wurtzite GaN (space group P63mc), Ca on Ga's site next to Sc on Ga's site, charge 0, spin 1/2, about C1 symmetry, nucleus: Sc with 4 N at 2.01 to 2.08 Å, part of the defect, 4.9 Å from the atom with the most spin by PBEsol on HSE06 geometries => atomic spin population (Voronoi partitioning) 0.001 electrons
HfO2 + 12.5 at.% Y + 6.25 at.% Mo (cation basis), orthorhombic Pbca, antipolar, zero pressure, one Hf26Y4Mo2O64 SQS by r²SCAN+rVV10 => effective coordination number of yttrium 6.8, mean bond distance of Y to its bonded neighbours 2.263 angstrom, effective coordination number of hafnium 6.7, mean bond distance of Hf to its bonded neighbours 2.132 angstrom, effective coordination number of molybdenum 5.8, mean bond distance of Mo to its bonded neighbours 1.944 angstrom
gaseous InMe3(NMe3), name: trimethyl(trimethylamine)indium by binary-encounter-Bethe (BEB) theory on Hartree-Fock orbitals with an ωB97M-V threshold (remark: this method missed its lab check) => peak electron-impact total ionization cross section (TICS) 23.9 Å²
Ruddlesden-Popper phase Ba4Hf3O10, film orientation: (001), biaxial strain: +2%, SG: I4/mmm by r²SCAN+rVV10 (remark: not checked against measurements; functionals give different space groups) => average Ba–ligand bond length 2.919 angstrom, length of the shortest bond to any barium atom 2.613 angstrom, Ba effective coordination number 10.2, Δr_max(Ba) from the ideal site 0.04 angstrom, average Hf–ligand bond length 2.103 angstrom, length of the shortest bond to any hafnium atom 2.055 angstrom
amorphous InGaZnO4 generated with a cooling rate of 3 K/ps, Ga atom (bonded to 4 O; 3.19 Å from the defect) at an O vacancy holding one H (charge -1; as H on metal; the missing O was bonded to 1 In, 1 Ga and 1 Zn; nearest metals Ga at 1.6 Å, In at 1.9 Å, Zn at 1.9 Å, Ga at 3.2 Å and In at 3.5 Å) by HSE06 on r²SCAN geometries (remark: such values missed their lab check; a learned potential made the glass; metals trap two of the electrons, and in HSE06 such forms are almost never as stable as charge +1; includes a lasting rearrangement of the glass) => gallium-71 quadrupolar coupling C_Q 16.6 MHz
polar orthorhombic (Pca21) Hf0.25Zr0.75O2 with Ti on 3.12% of the cation sites, stress-free, one quasi-random Zr24Hf7TiO64 cell, uniform polarization reversal through the tetragonal structure by GGA-PBEsol (remark: not checked against measurements) => energy barrier for polarization reversal 45.2 meV per formula unit, total energy change on polarization reversal with the dopant configuration frozen 0.3 meV per formula unit, Ps = ΔP/2 along the c axis 54.2 μC/cm²
reaction Ru(CH2CHCHCH2)(PhEt)* → Ru(PhEt)* + CH2CHCHCH2* on Ru(10-15) precovered with 5.9 O per nm², 1.69 nm² cell, PhEt: ethylbenzene by harmonic transition-state theory on optB88-vdW//rev-vdW-DF2 (remark: the same calculation in rev-vdW-DF2 missed its lab check on clean surfaces' barriers; the layer rearranges into a higher form than its reference, and a lower one may exist; the search may have missed a lower arrangement of the layer; may be too fast, as any rise to the separated fragments isn't counted) => log10 kf(200 °C) in s⁻¹ 12.5, log10 kf(300 °C) in s⁻¹ 12.6, log10 kf(400 °C) in s⁻¹ 12.7, log10(sr) at 300 °C, with sr the reactive sticking coefficient without blocking by the layer 0.0
α-quartz SiO2(0001) bearing 9.7 nm⁻² geminal silanols, OH-to-F exchanged at 9.7 nm⁻², one impact of a neutral 50 eV Ar atom, perpendicular incidence, target point 0.1 Å from the highest Si, line 0.91 Å from F lying 1.3 Å above the top and 0.10 Å from Si lying at the top, substrate at 0 K, depth zero at the host's highest atom and negative above it by r²SCAN molecular dynamics (remark: one trajectory, not a mean) => ΔE_pot(t = 307.5 fs) 18.21 eV, ΔE_pot(t = 347.8 fs) 17.19 eV
monolayer ZrS2 on a polar monolayer of CuBiP2S6, √3×√3 on 1×1 cells, rotated by 30°, the polar layer strained to fit, the polar layer's dipole towards ZrS2, which lies on its side with the Cu by optB86b-vdW (remark: not checked against measurements) => perpendicular distance between facing atomic planes of neighbouring layers 2.990 angstrom, vacuum-to-vacuum electrostatic potential step (top minus bottom) 0.245 V
(100)-(2×1) Si0.5Ge0.5 with one Cl on each dimer atom, etch step (*Ge)(*GeCl)(*Si)SiCl + H(g) → Si-H-Ge, with the radical bridging the two atoms whose bond has parted (H• breaking the Si-Ge back bond, from the Si side), surface area of 1.22 nm² per cell by RPBE//r²SCAN+rVV10 (remark: not checked against measurements; a structure isn't fully relaxed; its electronic state is in doubt; one random arrangement of the alloy) => E(product) − E(separated reactants) -0.56 eV
Bi_2/hydroxylated α-Al2O3(0001) with 15.3 μ-OH per nm², most stable configuration found, no reaction with the surface by HSE06+D3(BJ)//r²SCAN+rVV10 (remark: the same calculation in r2SCAN+rVV10 missed its lab check; the flat form isn't level) => island binding energy per atom with respect to well-separated adatoms (> 0 if bound) 1.11 eV, adatom detachment energy (one atom, final state an isolated adatom) 2.22 eV, mean adsorption energy per atom relative to free atoms (positive = exothermic) 1.61 eV
one S atom on suspended monolayer hexagonal BN with a tetravacancy of one N and its three bonded neighbours by RPBE-D3(0) on r²SCAN+rVV10 geometries (remark: r2SCAN+rVV10 missed the one such barrier measured; bonds of the sheet break open; the top is no saddle, but the path's highest minimum; partly strain, at r2SCAN+rVV10's lattice constant) => transition-state energy for permeation relative to the free atom -5.18 eV, TS energy for passing through the layer relative to the pristine-layer adatom -4.45 eV
pre-reaction complex of the gas-phase ligand exchange GeH2Cl2 + AlH3 → GeH3Cl + AlH2Cl, total electron spin 0 by PBE0-D3(BJ)//ωB97X-D3(BJ) (remark: not checked against measurements) => relative enthalpy at 298 K (vs. separated reactants) -46.6 kJ mol⁻¹
HfC (space group #225), Ru diffusion via vacancies, Hf-substitutional, in a pair with V_Hf, rich limits at Δμi = 0 or zero vacancy formation energy, whichever is reached first, without other compounds by r²SCAN (remark: this method missed its lab check; a lower path may be missing; diffusion in real samples may be far faster) => Hf-rich activation energy for diffusion via equilibrium vacancies 11.73 eV, C-rich activation energy for diffusion via equilibrium vacancies 10.29 eV
CO2 adsorbed on the Ir(211) surface precovered with 9.1 × 10^14 CO/cm², in-plane cell area 1.09 nm² by rev-vdW-DF2 (remark: this method missed its lab check on clean surfaces; it binds differently on the clean surface) => ΔE_ads relative to the clean surface (positive = weaker adsorption) 0.44 eV
reaction Rh(acac)(cod)* → Rh(acac)* + cod* on Rh(111) precovered with 4.5 C2H5 per nm², 1.57 nm² cell, acac: acetylacetonate, cod: 1,5-cyclooctadiene by harmonic transition-state theory on rev-vdW-DF2 (remark: this method missed its lab check on clean surfaces' barriers; may be too fast, as any rise to the separated fragments isn't counted) => log10 kf(200 °C) in s⁻¹ -13.1, log10 kf(300 °C) in s⁻¹ -8.5, log10 kf(400 °C) in s⁻¹ -5.2, log10(sr) at 300 °C, with sr the reactive sticking coefficient without blocking by the layer -20.3
β-Ga2O3 (space group C2/m), In on Ga's site next to Mg on Ga's site, charge +1, spin 1, on the Ga site with 6 O at a mean 2.00 Å and the Ga site with 6 O at a mean 2.00 Å, about C1 symmetry, nucleus: Mg with 6 O at 1.96 to 2.15 Å, part of the defect, 2.15 Å from the atom with the most spin by PBEsol on HSE06 geometries => e²qQ/h for ²⁵Mg -7.08 MHz, atomic spin population (Voronoi partitioning) -0.006 electrons
the aqueous cleavage of the Ge-Ge bond of GeH2(GeH3)-GeH3 (a cluster model of germanium) by water, 6 further explicit waters, in pure water, direct path with no adduct by LC-ωPBE-D3(BJ)/SMD//B3LYP-D4 (remark: this method missed its lab check; in ωB97M-V/SMD it lies below a neighboring minimum, so is no barrier from that side) => Gibbs energy ΔG of transition state 2 (transfer of hydrogen) relative to the infinitely separated reactants at 25 °C 163.8 kJ mol⁻¹
reaction Ti(Cp)* → Ti(cyclo[CCHCHCHCH])* + H* on Si/Ti-terminated Ti5Si3(0001) by RPBE//rev-vdW-DF2 => activation energy (Ea) relative to the adsorbed reactant state 1.09 eV
reaction SiH2I2* → SiH2I* + I* on Si-terminated IrSi(011) (axes b < a < c) precovered with 2.5 CH2CHCH2 per nm², in-plane cell area 1.57 nm² by harmonic transition-state theory on rev-vdW-DF2 (remark: this method missed its lab check on clean surfaces' barriers; it may split as it lands; the saddle is mainly another motion than the bond's breaking) => log10 kf(200 °C) in s⁻¹ 5.3, log10 kf(300 °C) in s⁻¹ 6.5, log10 kf(400 °C) in s⁻¹ 7.4
the reaction (CH3)2NNH2* → N(CH3)2* + NH2* on Mo(110) precovered with 5.3 I per nm², 1.12 nm² cell by rev-vdW-DF2 (remark: this method missed its lab check on clean surfaces' barriers; the barrier may be too high, as the path starts above the reactants' lowest state; the layer rearranges into a higher form than its reference, and a lower one may exist; any barrier to entering the layer is left out) => ETS relative to the gas-phase reactant -0.19 eV
amorphous In-Zn-O with In:Zn = 2:1, Zn atom (bonded to 4 O; 2.66 Å from the defect) at an O vacancy holding one H (charge -1; as H on metal; the missing O was bonded to 3 In and 1 Zn; nearest metals In at 1.8 Å, In at 2.3 Å, Zn at 2.7 Å, In at 3.7 Å and In at 3.8 Å) by r²SCAN (remark: such values missed their lab check; a learned potential made the glass; it may ionize in a larger cell; metals trap two of the electrons, and in HSE06 such forms are almost never as stable as charge +1) => ⁶⁷Zn quadrupolar coupling constant C_Q 38.2 MHz, electric-field-gradient (EFG) asymmetry η 0.89
aqueous reaction CH3C(O)OOH + H16GeO2Si9 (SMILES [OH][Ge]1([OH])[SiH]2[SiH2][SiH]3[SiH2][SiH]([SiH2]2)[SiH2][SiH]1[SiH2]3) → CH3COOH + H16GeO3Si9 (SMILES [OH][Ge]1([OH])[O][SiH]2[SiH2][SiH]3[SiH2][SiH]([SiH2]2)[SiH2][SiH]1[SiH2]3), purely implicit solvation in pure water, undissociated molecules at 1 M by PBE0-D3(BJ)/SMD//B3LYP-D4 (remark: checked against only a few measurements) => reaction free energy at 25 °C -411.4 kJ mol⁻¹
first intermediate in the aqueous cleavage of the Ge-Ge bond of GeH(GeH3)(OH)-GeH3 (a cluster model of germanium) by F⁻ with NH4⁺, 3 further explicit waters, etchant at 1 mol/L, its parts already together, direct path with no adduct; at this point: with the bond broken and a new group on the center by ωB97M-V/SMD//B3LYP-D4 => IAO atomic charge at the Ge centre 1.08 e, leaving-germanium IAO charge -0.38 e, WBI of the newly formed Ge–F bond 0.55
NH2/NH-terminated β-Si3N4(0001) (6.0 and 6.0 nm⁻², respectively), reaction N-H* + W(NtBu)2(NMe2)2 → N-W(NtBu)(NHtBu)(NMe2)2* (addition across a double bond), in-plane supercell area of 1.50 nm² by r²SCAN+rVV10 => ZPE contribution to Ea (from the adsorbed state) -0.15 eV, ΔE_ZPE of the TS, referenced to infinitely separated reactants -0.15 eV, zero-point correction to the adsorption energy of the unreacted molecule 0.00 eV, ZPE(product) − ZPE(separated reactants) -0.01 eV
reaction Co(iPr-amd)2(g) + 2 SiH4(g) → CoSi2(s) + 2 HiPr-amd(g) + 3 H2(g), HiPr-amd: N,N'-diisopropylacetamidine, iPr-amd: N,N'-diisopropylacetamidinate by RPBE//rev-vdW-DF2 (remark: this method missed its lab check, putting depositions too far uphill) => electronic energy of reaction -3.19 eV, reaction free energy at 200 °C with each gas at 1 bar -4.35 eV, reaction free energy at 300 °C with each gas at 1 bar -4.60 eV, reaction free energy at 400 °C with each gas at 1 bar -4.86 eV
WSi2 (space group #139), interstitial S diffusion, fastest diffusion direction, in the (001) plane, p(H2S) = p(H2) = 1 bar, assuming a dilute solution and no compound formation by PBEsol + harmonic transition-state theory on rescaled r²SCAN geometries and vibrations (remark: not checked against measurements) => base-10 logarithm of the permeability in atoms per meter per second at 100 °C -86.6, base-10 logarithm of the permeability in atoms per meter per second at 400 °C -39.3, base-10 logarithm of the permeability in atoms per meter per second at 800 °C -17.2
amorphous In-Ga-O with In:Ga = 1:2, O atom (neighbours Ga at 1.85 Å (which has 4 O), In at 2.10 Å (5 O), In at 2.16 Å (5 O)), pristine, quenched model 5 by r²SCAN (remark: not checked against measurements; a learned potential made the glass) => initial-state O 1s core-level shift (CLS) from the mean O binding energy in the defect-free film 0.28 eV
bare Nb(110), ordered monolayer of the amine C4H11N (R-NH2 → RNH2*, R = butyl), 4.34 molecules per nm², 1 per cell by rev-vdW-DF2 (remark: this kind of calculation missed its lab check) => film thickness from the topmost atom of the uncoated substrate to the topmost atom of the monolayer, ignoring hydrogen 6.8 angstrom
monoclinic HfO2, Lu-Li pair (Lu_Hf–Li_i), charge +1, spin 1/2, about C1 symmetry, nucleus: O with 1 Li at 1.80 Å, 2 Hf at 2.05 to 2.16 Å and 1 Lu at 2.21 Å, 2.82 Å from the atom with the most spin by r²SCAN on HSE06 geometries => atomic spin population (Voronoi partitioning) 0.055 electrons
excess Ti atom in non-crystalline Ta39Al14N47, relaxed from the largest voids, site-averaged by PBEsol on r²SCAN geometries (remark: the same calculation in r2SCAN missed its lab check; a learned potential made the glass; some hops end in hardly any well; single hops understate the barrier to diffusion) => activation energy of the lowest-barrier elementary jump 1.67 eV, insertion energy at the transition state of the easiest hop, with respect to bulk Ti 1.24 eV
regular O atom near the interface of SiO2 on Si0.5Ge0.5(001) strained to Si, 0.5 Å into the amorphous SiO2 from interface 1, total charge +1, reaction: H in a bond of the channel → H on the interface's O by r²SCAN (remark: one path at one site in one model; not checked against measurements) => reverse barrier 1.24 eV